ωB97M-V//ωB97X-D3(BJ) (ωB97X-V for some structures) gives a ligand-transfer intermediate in the gas-phase reaction MoF5 + AlCl3 → MoClF4 + AlCl2F (doublet, with both the old and the new bonds) (remark: not checked against measurements) a relative enthalpy at 298 K (vs. separated reactants) of -148.9 kJ/mol.

CCSD(T)//ωB97X-D3(BJ) predicts that the gas-phase dissociative ionization e⁻ + SnH3(NMe2) → SnH2(NMe2) + H⁺ + 2 e⁻ (remark: not checked against measurements) has a thermochemical threshold at 0 K of 16.62 eV.

r2SCAN+rVV10 gives the reaction Ga(CH3)2* → GaCH3* + CH3* (decomposition of an adsorbed fragment; the group's CH3 moves to a surface Ga atom that is three or more bonds from its site, and its Ga atom bonds to a surface N atom that is two bonds from its site) at two bonded surface atoms (Ga-H and N-Ga(CH3)2) on otherwise uncovered (10$\bar{1}$0) surface of GaN (1.32 nm² supercell) a zero-point vibrational energy correction to the barrier height of -0.03 eV and a zero-point vibrational contribution to the energy of reaction of 0.00 eV.

r2SCAN meta-GGA predicts that a Rh-for-Si substitution (Rh$_{Si}$) in beta-Si$_3$N$_4$ (net magnetization 1 μB (q = 0), 2 μB (q = -1)) (remark: such barriers missed their lab check, and real ones can be far lower) has a non-radiative hole-capture barrier by Marcus theory, starting from charge state -1 of 0.42 eV.

DD-PBE0 on HSE06 geometries predicts that a C self-interstitial (C$_{i}$) in 4H-SiC (4H polytype, charge 0, spin 1, about Cs symmetry, nucleus: Si with 4 C at 1.78 to 1.89 Å, 2.64 Å from the atom with the most spin) has a Voronoi atomic spin population ρ of 0.056 electrons.

HSE06 on r2SCAN geometries predicts that an In atom (neighbours O at 2.09, 2.11, 2.13 and 2.36 Å; nearest metal Ga at 3.09 Å; 1.88 Å from the defect) at an O vacancy (charge +1; the missing O was bonded to 1 In and 2 Ga; nearest metals Ga at 1.8 Å, In at 1.9 Å, Ga at 2.8 Å, Ga at 3.2 Å and Ga at 3.6 Å) in amorphous In-Ga-Zn oxide (In:Ga:Zn = 2:3:1) (remark: not checked against measurements; a learned potential made the glass; this method's Ga and In couplings were 30 to 70% too small in two measured radicals; the isotropic part lacks core polarization; this form is never the stable one in HSE06) has an isotropic hyperfine constant A$_{iso}$ of ¹¹⁵In of 2078 MHz, a ¹¹⁵In HFCC (smallest-magnitude principal component) of 2007 MHz, a ¹¹⁵In HFCC (intermediate-magnitude principal component) of 2011 MHz and a ¹¹⁵In hyperfine interaction along the principal axis of strongest coupling of 2216 MHz.

DD-r2SCAN predicts that a complex of an Al-site vacancy and a C-for-N substitution (V$_{Al}$–C$_{N}$) in Al1 N1 (global-minimum configuration found for each charge state) (remark: the pair may not be bound; its two charges lie on unlike sites or axes; not checked against measurements) has a (-2/-3) level relative to the valence band maximum of 3.58 eV, a pressure derivative of the (-2/-3) level position above the valence-band maximum of 19 meV/GPa and a shift per unit pressure of the (-2/-3) trap depth measured from the conduction band edge, E$_C$ − E$_T$ of 24 meV/GPa.

r2SCAN meta-GGA gives P_Cu at the ESF on the (111) plane in Cu (Fm$\bar{3}$m) a net atomic charge of P from Bader analysis, site nearest the fault plane of -0.57 e, a nearest-neighbor distance of P on the site nearest the fault plane of 2.527 Å, a QTAIM charge of P at a site remote from the fault of -0.57 e, a P nearest-neighbour distance far from the fault plane of 2.53 Å and a ΔV$_{rel}$ at a site remote from the fault plane of 1.3 Å³.

optB88-vdW//rev-vdW-DF2 predicts that the ligand-dissociation step Ir(CH$_3$C(O)CC(CH$_3$)O)* ⟶ Ir* + CH$_3$C(O)CC(CH$_3$)O* at the Ir(211) surface (remark: the same calculation in rev-vdW-DF2 missed its lab check; no saddle, and the path may rise further) has a barrier along the proposed path, relative to the adsorbed reactant of 0.39 eV.

LAK on r2SCAN geometries predicts that an O atom (bonded to 1 In and 3 Zn; 3.68 Å from the defect) at interstitial H (charge -1; as a hydroxyl; nearest metals Zn at 2.0 Å, Zn at 2.2 Å, Zn at 2.6 Å, In at 2.6 Å and Zn at 2.7 Å) in amorphous indium-zinc oxide (1:3 In:Zn) (remark: such values missed their lab check; a learned potential made the glass; it may ionize in a larger cell; metals trap two of the electrons, and in HSE06 such forms are almost never as stable as charge +1) has an oxygen-17 quadrupolar coupling C_Q of 3.01 MHz.

r2SCAN+rVV10 gives the band of the bend of OH bonded to Si (the 2nd highest in wavenumber of 3 such; one mode per cell) at the reacting site after the step O-H* + SiMe2(NMe2)2 → O-SiMe(NMe2)2* + CH4 on amorphous SiO2 with 4.1 OH per nm² (1.5 nm² cell) (remark: such values missed their lab check in r2SCAN+rVV10; one small patch, and a learned potential made the glass; the product may have lower forms) a harmonic frequency ω of 1071 cm-1 and a ν̃_harm with H replaced by ²H of 797 cm-1.

rev-vdW-DF2 gives monolayer HfSe$_2$ supported by a polar CuInP$_2$Se$_6$ monolayer ((√3×√3)R30° on (1×1), polar layer strained to fit, with HfSe$_2$ on its Cu-free face and its dipole pointing away from that face) (remark: not checked against measurements) a valence-band offset ΔE$_v$ (HfSe$_2$ minus polar layer) of 0.290 eV, a valence band edge E$_v$ of HfSe$_2$ referenced to the vacuum level beneath the polar layer of -5.324 eV, a conduction band discontinuity, E$_c$(HfSe$_2$) − E$_c$(polar layer) of -0.137 eV and a HfSe$_2$ CBM referenced to the vacuum level on the polar-layer side of -4.833 eV.